{"formula": "4H-SiC(000-1), with one H on each top C atom, after adsorbing 12.2 O per nm²", "case": "0.98 nm² cell", "xc": "rev-vdW-DF2//r2SCAN+rVV10", "remark": "a rebuilt layer, which a real surface needn't reach; on the hexagonally stacked one of this polytype's two terraces; r2SCAN+rVV10 missed its lab check on level shifts", "change in vacuum level on surface modification, aligned to the potential in the slab interior [eV]": 0.21}
{"formula": "zinc blende GeSi", "sg": "F-43m, no. 216", "case": "N at an interstitial site, ordered model, q = +1, n_def = 1×10²⁰ cm⁻³, without phonon-carrier scattering", "xc": "r2SCAN + T-matrix and Boltzmann transport", "remark": "this method missed its lab check on dopants that give free carriers; rough, as its electronic state depends on the k-points; the real, disordered material conducts heat much less well", "reduction in lattice thermal conductivity at room temperature [%]": 68, "1/κ_defective − 1/κ_pristine at room temperature [m K/kW]": 17}